DFT results

At the PBEsol+DMFT level, Ni2CrS4 (space group I-42m) shows a largest lasting moment of a d shell in the paramagnet of 0.198 μB, a largest instantaneous moment of a d shell of 1.867 μB and a mass enhancement of the quasiparticles of 1.355.
At the LDA level, Zr<sub>4</sub>Ir<sub>4</sub>FeCoNi<sub>2</sub>Al<sub>4</sub> (space group I-42m) shows a calculated band gap of 0.00 eV.
According to PBEsol, Al<sub>2</sub>PSb (space group P3m1) (on the lattice of Ga2PSb) has a shear modulus (Hill average) of 33.78 GPa, a Young's modulus (Hill average) of 87.32 GPa, an elastic constant C11 of 119.8 GPa, an elastic constant C12 of 48.49 GPa and an elastic constant C13 of 38.17 GPa.
At the GFN1-xTB (tight binding) level, cubic titanium disulfide (+2% biaxial strain in the (110) plane) shows a calculated band gap of 0.22 eV. In the lab, unstrained TiS2 (1T, P-3m1) shows a band gap of 0.17 eV.
At the HSE06 level, W<sub>2</sub>Co<sub>3</sub>PtNi<sub>2</sub> (space group Pmm2) (+1.5% uniaxial strain along [001]) shows a volume of 12.0 Å³/atom.
At the PBEsol level, MnFe<sub>4</sub> (space group C2/m) (+2.4% biaxial strain in the (001) plane) shows a lattice constant a of 11.84 Å, a lattice constant b of 4.056 Å, a lattice constant c of 2.380 Å, a density of 8.187 g/cm³, a mean distance to the nearest neighbour of 2.380 Å and a shortest distance from Fe to its first shell of neighbours of 2.380 Å.
According to LDA, HfNi<sub>4</sub>Au (space group F-43m) has a formation energy of -0.51 eV/atom.
According to PBEsol, MoPt<sub>2</sub>Al<sub>4</sub> (space group R-3m) has a bulk modulus of 169 GPa.